Simulation summary

| compound | symmetry | functional | ΔE_f [eV/atom] |
|---|---|---|---|
| Ag2ZnBr2Cl2 | Pmn21 | r2SCAN+rVV10 | -0.8 |